Computed values

monoclinic OsGaO₄ (P2₁/c, monoclinic) was studied in r2SCAN meta-GGA, where its mean bond length between the Os site and its 6 nearest neighbours equals 1.951 angstrom.